DFT (r2SCAN) gives Mg at the Σ9 symmetric tilt grain boundary with [1-10] tilt axis and (221) habit plane in fcc Cu (one solute atom per 0.77 nm²) (remark: not checked against measurements) a free-surface segregation energy from a substitutional site in bulk Cu (negative if bound) (solute at its most stable site on either fracture surface) of -0.76 eV.